* In7P5Sb2 (space group R3m): PET-OMat-S (machine-learned potential) elastic constant C44 19.74 GPa, Poisson's ratio (Hill average) 0.292, Vickers hardness (empirical estimate) 3.552 GPa, longitudinal speed of sound in a polycrystal 4.041 km/s, transverse speed of sound in a polycrystal 2.192 km/s, elastic Debye temperature 236.7 K
* RbCsHg2As2 (space group P-3m1): SevenNet-l3i5 (machine-learned potential) elastic constant C44 6.62 GPa, Poisson's ratio (Hill average) 0.296, longitudinal speed of sound in a polycrystal 2.486 km/s, transverse speed of sound in a polycrystal 1.339 km/s, elastic Debye temperature 135.7 K
* K2FeGeTe4 (space group I-42m): PBEsol elastic constant C44 7.11 GPa, largest spin moment on one atom 3.237 μB, Poisson's ratio (Hill average) 0.287, longitudinal speed of sound in a polycrystal 2.648 km/s, transverse speed of sound in a polycrystal 1.447 km/s, elastic Debye temperature 152.9 K
* MoCuPt (space group I4mm): PET-OMAD-S (machine-learned potential) elastic constant C44 133.6 GPa, Poisson's ratio (Hill average) 0.310, longitudinal speed of sound in a polycrystal 4.974 km/s, transverse speed of sound in a polycrystal 2.608 km/s, elastic Debye temperature 361.7 K
* Cs3RbSe2 (space group P-4m2): PET-OMAD-S (machine-learned potential) elastic constant C44 3.84 GPa, Poisson's ratio (Hill average) 0.359, longitudinal speed of sound in a polycrystal 2.300 km/s, transverse speed of sound in a polycrystal 1.079 km/s, elastic Debye temperature 100.8 K
* AgRhSe2 (space group R-3m): PET-OMAD-S (machine-learned potential) elastic constant C44 3.73 GPa, Poisson's ratio (Hill average) 0.448, longitudinal speed of sound in a polycrystal 3.405 km/s, transverse speed of sound in a polycrystal 1.046 km/s, elastic Debye temperature 133.8 K
* Na3VS3Se (space group R3m): MACE-MPA-0 (machine-learned potential) elastic constant C44 5.97 GPa, Poisson's ratio (Hill average) 0.329, longitudinal speed of sound in a polycrystal 3.058 km/s, transverse speed of sound in a polycrystal 1.543 km/s, elastic Debye temperature 149.7 K
* Mo3SSe5 (space group P3m1): GFN1-xTB (tight binding) (remark: doubtful: it relaxed to a cell whose proportions differ from the given one's by over 8%) elastic constant C44 7.74 GPa, Poisson's ratio (Hill average) 0.294